HSE06 on r2SCAN geometries predicts that an In atom (bonded to 5 O; 2.57 Å from the defect) at interstitial H (charge +1; as a hydroxyl; nearest metals In at 2.5 Å, In at 2.6 Å, In at 2.6 Å, In at 2.8 Å and In at 3.1 Å) in amorphous oxide with a metal composition of In:Ga:Zn = 10:1:1 (remark: such values missed their lab check, which had only other elements; a learned potential made the glass; includes a lasting rearrangement of the glass) has a nuclear quadrupole interaction constant C_Q(¹¹⁵In) of 366 MHz.